DFT results

At the r2SCAN level, the (100) surface of In5P4As (I-4) (9.3 Å film) shows an ionization potential of 4.66 eV.